First-principles data

the potassium thallium cerium selenide K₂TlCeSe₄ (P2/m) was studied in r²SCAN+rVV10, where its (ρλ)_max (worst transport axis) equals 386 ×10⁻¹⁶ Ω m² and its transport spin polarisation equals -26 %.
YPd4In8 (I4/mmm) was studied in r2SCAN, where its (ρλ)_max (worst transport axis) equals 19.7 ×10⁻¹⁶ Ω m².